Simulation summary

| compound | method | remark | E_th (thermochemical, 0 K) [eV] |
|---|---|---|---|
| gas-phase EI fragmentation pathway HfFCl2 + e⁻ → HfCl2 + F⁺ + 2e⁻ | PBE0-D3(BJ)//ωB97X-D3(BJ) | not checked against measurements | 24.19 |
| gas-phase dissociative electron attachment e⁻ + Hf(vinyl)(OMe)3 → Hf(OMe)3⁻ + C2H3 | ωB97M-V//ωB97X-D3(BJ) | not checked against measurements | 3.45 |